compound & symmetry & case & theory & remark & result \\
\hline
Ba2TiTaO6 & P4/mmm & strained +3.38% in shear between [100] and [001] & LDA & - & density of states within about 0.2 eV of the Fermi level 0.228 states/eV per atom \\
WCrRu2N4 & P3m1 & - & PBEsol & not the ground state & density of states within about 0.2 eV of the Fermi level 0.696 states/eV per atom; spin polarisation near the Fermi level 19.99 %; largest spin moment on one atom 1.784 μB \\